Simulation summary

| compound | symmetry | system | functional | result |
|---|---|---|---|---|
| AlCeCu$_3$Ga | P2/m, #10 | under biaxial strain of +1.2% in the (010) plane | DFT (LDA) | lattice parameter a 5.050 Å; length of lattice vector b 4.060 Å; c lattice constant 5.129 Å; mass per unit volume 7.625 g/cm³; mean nearest-neighbor separation 2.569 Å; smallest first-neighbour distance of aluminum 2.518 Å |
| BaAl2SnO6 | R32 | at 4 GPa | DFT (PBE) | lattice parameter a 5.355 Å; c lattice constant 13.39 Å; mass per unit volume 6.080 g/cm³; mean nearest-neighbor separation 2.003 Å; mean Sn-site bond distance (CN = 3) 2.069 Å |